DFT results

Calculations on orthorhombic Ru₂Ba₂AsPF₂ (Imma) with DFT-r2SCAN yield a ΔE_mix vs. P4/nmm BaRuPF and P4/nmm BaRuAsF of -1.352 meV atom⁻¹.